Simulation summary

formula & space group & functional & smallest zone-centre mode Grüneisen parameter γ$_i$ (ω > 50 cm⁻¹) & −∂ln ω/∂ln V of the highest-frequency phonon at Γ & dω/dP of the highest Raman-active mode [cm⁻¹ per GPa] & pressure derivative of the highest zone-centre vibrational frequency [cm⁻¹ per GPa] & highest Γ-point phonon frequency without LO–TO splitting [1/cm] & B (hydrostatic compression) [GPa] \\
\hline
TcGa2Sn & P-421m & r2SCAN+rVV10 & -0.84 & 2.00 & 5.04 & 5.04 & 295 & 117 \\